Simulation summary

We ran GGA-PBEsol on threefold-coordinated F adjacent to Y in 3 nm HfO2 on 1.4 nm SiO2 and found that its SiO2-equivalent thickness is 2.08 nm.